Simulation summary

MgZn2In2O6 (space group R3m) / r2SCAN meta-GGA / static dielectric constant: 12.1
orthorhombic B$_3$AlN$_3$As (space group #38), at 1.5 GPa / AM05 / computed band gap: 0.00 eV
trigonal In$_3$TeIS (space group #156) / SevenNet-l3i5 (machine-learned potential) / formation energy: -0.39 eV/atom
rhombohedral cadmium metastannate / HSE06 hybrid DFT / computed smallest direct gap: 2.911 eV; vs measured: band gap = 3.07 eV (ilmenite)
tetragonal Cs$_3$RbCa$_4$As$_2$Sb$_2$ (space group #107) / r2SCAN meta-GGA / density: 3.606 g/cm³ / mean distance to the nearest neighbour: 3.291 Å / lattice constant a: 7.505 Å / lattice constant c: 16.97 Å / mean distance from Cs to its 14 nearest neighbours: 4.202 Å / mean distance from Rb to its 14 nearest neighbours: 4.155 Å
tetragonal TiNbMoAl (space group #99) / LAK / volume: 17.0 Å³/atom
fcc platinum, +1.5% biaxial strain in the (111) plane / r2SCAN meta-GGA / density of states within about 0.2 eV of the Fermi level: 1.705 states/eV per atom / mean Fermi velocity: 4.336 10⁵ m/s / Drude plasma energy (mean over directions): 8.896 eV / Drude plasma energy (in the basal plane): 8.648 eV / Drude plasma energy (along c): 9.373 eV / resistivity times mean free path, ρλ (mean over directions): 3.688 10⁻¹⁶ Ω m²; vs measured: unstrained Pt (Fm-3m): plasma energy = 5.1 eV, plasma energy = 6.6 eV (300 K, infrared Drude fit)
trigonal Ba$_2$Ca$_2$O$_2$SeTe (space group #156) / HISS / computed smallest direct gap: 3.269 eV
tetragonal YCo$_2$P$_2$ (space group #139), -1.6% biaxial strain in the (100) plane / r2SCAN meta-GGA (remark: without LO-TO splitting) / highest zone-center phonon frequency: 414 cm-1
rhombohedral Sr$_2$Cu$_3$Ge (space group #166), on the lattice of Sr2Pd3Ge / r2SCAN meta-GGA / resistivity times mean free path, ρλ (along c): 10.96 10⁻¹⁶ Ω m²
hexagonal YZrCu$_2$Al$_2$ (space group #187) / DFT (PBEsol) / lowest optical phonon at the zone centre (negative if imaginary): 92.19 cm⁻¹
triclinic RbScC$_2$S$_2$O$_4$ (space group #2) / DFT (PBEsol) / mean electronic relative permittivity: 3.538 / long-wavelength refractive index (mean over directions): 1.881
monoclinic cuprous tetrachloroaluminate (space group #5) / PBEsol+D3(BJ)-ATM / static dielectric constant: 4.7
Cs2SrCaI2Br4 (space group I4/mmm), on the lattice of Cs2SrMnI2Br4 / DFT (PBEsol) / lowest optical phonon at the zone centre (negative if imaginary): -42.73 cm⁻¹
BaAlGaB2O7 (space group R3), +2.4% uniaxial strain along [11-20] / r2SCAN meta-GGA (remark: without LO-TO splitting) / highest zone-center phonon frequency: 1298 cm-1
tetragonal InGaAl2Sb4 (space group I-4, #82) / HSE06 hybrid DFT / formation energy: -0.26 eV/atom
monoclinic Rb2KNaPt2C4 (space group Cm, #8) / HSE06 hybrid DFT / energy of mixing from RbKPtC2 and RbNaPtC2 in the P3m1 structure: -0.049 meV/atom
GeSi6C (space group R3m), +0.8% uniaxial strain along [1-100] / HSE06 hybrid DFT / density of states within about 0.2 eV of the Fermi level: 0.020 states/eV per atom / energy relative to the unstrained cell: 0.595 meV/atom / uniaxial stress, positive in tension: 1.339 GPa
tetragonal Mg$_3$ZnO$_4$ (space group #139) / vdW-DF / computed smallest direct gap: 3.335 eV
tetragonal ScPt$_5$Al$_2$ (space group #139), on the lattice of YPt5Al2 / PET-OMat-S (machine-learned potential) (remark: without LO-TO splitting) / highest zone-center phonon frequency: 319 cm-1
tetragonal KAg$_2$PTe$_4$ (space group #121) / mBJ / mean electron effective mass: 0.68 m_e
K2Na2SeTe (space group P4mm) / HSE06 hybrid DFT / formation energy: -1.15 eV/atom
BaCdS2O8 (space group R-3), on the lattice of BaMgS2O8 / DFT (PBEsol) / static dielectric constant: 8.1
tetragonal Cs$_4$KCuO$_2$Te (space group #123) / r2SCAN meta-GGA / density: 4.066 g/cm³ / mean distance to the nearest neighbour: 2.668 Å / lattice constant a: 6.030 Å / lattice constant c: 8.918 Å / mean distance from the Te site to its 12 nearest neighbours: 4.002 Å
tetragonal In$_3$Al$_2$Sb$_5$ (space group #119) / HSE06 hybrid DFT / density: 5.120 g/cm³ / mean distance to the nearest neighbour: 2.755 Å / lattice constant a: 4.527 Å / lattice constant c: 31.89 Å / mean distance from the Sb site to its 4 nearest neighbours: 2.770 Å
tetragonal TaPt (space group #129) / r2SCAN meta-GGA / phonon-limited resistivity at 300 K: 14.0 μΩ cm
tetragonal Mg$_2$SeTe (space group #123) / HSE06 hybrid DFT / mean electron effective mass: 0.24 m_e
half-Heusler NbFeBi (space group #216) / revTPSS / hole mass (harmonic mean over directions): 0.945 m_e
rhombohedral TaMoC$_2$ (space group #160) / SevenNet-0 (machine-learned potential) / formation energy: -0.26 eV/atom
hexagonal molybdenum(IV) telluride (space group #187) / r2SCAN+rVV10 / lowest optical phonon at the zone centre (negative if imaginary): 117.8 cm⁻¹
hexagonal gallium monophosphide, +1.5% biaxial strain in the (10-10) plane, other dimensions held / optB88-vdW / energy relative to the unstrained cell: 5.139 meV/atom / mean in-plane stress, positive in tension: 2.712 GPa
HgZn3S2Se2 (space group Pm), +3% uniaxial strain along [100], other dimensions held / DFT (PBEsol) (remark: without LO-TO splitting) / highest zone-center phonon frequency: 305 cm-1